Computed values

| Compound | Space group | Method | Result |
|---|---|---|---|
| CuNaCO3 | P2_1/m | DFT-r2SCAN | calculated Eg^dir 2.07 eV |
| SnNaTeI | P4/nmm | r2SCAN+rVV10 | calculated Eg^dir 0.52 eV |
| SrPbTi2O6 (strontium lead titanium oxide) | I4mm | DFT-HSE06 | calculated Eg^dir 3.60 eV |
| 3R-copper indium oxide | - | DFT-HSE06 | calculated Eg^dir 2.68 eV |
| CdSnI4 (cadmium tin iodide) | Pmma | DFT-HSE06 | calculated Eg^dir 1.78 eV |
| AlBaSiH | P3m1 | DFT-HSE06 | calculated Eg^dir 1.64 eV |
| BaSi2B2O8 | P-3 | DFT-HSE06 | calculated Eg^dir 7.13 eV |
| anti-Ruddlesden-Popper Ca4Sb2O | I4/mmm | DFT-HSE06 | calculated Eg^dir 1.86 eV; ρ_calc 3.88 g/cm3; decomposition energy ΔEd (compound minus competing phases) -66 meV/atom |